According to r²SCAN+rVV10, Janus SnSSe (No. 156) has an atomic volume of 24.6 Å^3/atom. At the PET-OMat-S (machine-learned potential) level, AuCuTe (No. 63) shows an atomic volume of 23.5 Å^3/atom.